| Crystal | System | Functional | Remark | Work function of the surface without the monolayer [eV] |
|---|---|---|---|---|
| clean Mo(110) | ordered monolayer of the carboxylic acid C12H22O2 (R-COOH → RCOO* + ½ H2, R = undec-10-enyl), 4.09 molecules/nm², 2 per cell | optB88-vdW on rev-vdW-DF2 geometries | not checked against measurements; noisy by about 0.05 eV | 4.85 |